Simulation summary

Formula & Space group & Theory & Remark & Result \\
\hline
Nb2CoC2 & I4/mmm, No. 139 & r2SCAN & - & formation energy -0.49 eV per atom \\
IF3 (iodine trifluoride) & Pnma, No. 62 & r2SCAN+rVV10 & - & formation energy -1.46 eV per atom \\
C14 ScFe2 & P63/mmc & r2SCAN & - & ρ 5.93 g/cm^3; decomposition energy ΔEd (compound minus competing phases) 18 meV per atom; cohesive energy (E_coh) 4.60 eV per atom; density of states at the Fermi level 0.69 per eV per atom \\
hexagonal germanium dioxide & - & r2SCAN+rVV10 & - & net magnetization 0.00 μ_B/atom \\
Bi2WO7 & Pc, No. 7 & r2SCAN+rVV10 & - & computed band-gap energy 1.71 eV \\
TlFeO(CO3) & P21/c & r2SCAN+U & - & formation energy -1.44 eV per atom \\
Mg3NiTi5N9 & C2/m & r2SCAN & the magnetic order is undecided & net magnetization 0.09 μ_B/atom \\
barite (barium sulfate) & - & HSE06 & - & computed band-gap energy 8.13 eV \\
ZrSbF7 & Cmme, No. 67 & r2SCAN+rVV10 & - & formation energy -3.32 eV per atom \\
Ti3(CN2)4 & P6_3/mmc, No. 194 & r2SCAN & the magnetic order is undecided & net magnetization 0.00 μ_B/atom \\
Ti2SnO5 & C2/m, No. 12 & r2SCAN+rVV10 & - & volume 12.6 Å3/atom \\
Ni2SnO5 & C2/m, No. 12 & r2SCAN+U+rVV10 & - & net magnetization 0.00 μ_B/atom \\
Pt2In2Te5 & P3m1 & r2SCAN+rVV10 & - & formation energy -0.41 eV per atom \\
GaSn2O3(BO3) & P-1 & r2SCAN+rVV10 & - & formation energy -2.05 eV per atom \\
Zn2Ti3O8 & P6_3mc, No. 186 & DD-RSH-CAM with spin-orbit coupling & - & computed band-gap energy 5.26 eV \\
Ni6AlSi & P4/mmm, No. 123 & r2SCAN & - & highest magnetic moment on any atom 0.26 μ_B; saturation magnetisation μ_0M_s 0.17 T; modulus of the electron spin polarization P(EF) 72 %; energy advantage of parallel spin alignment over the best alternative arrangement 12 meV per magnetic atom \\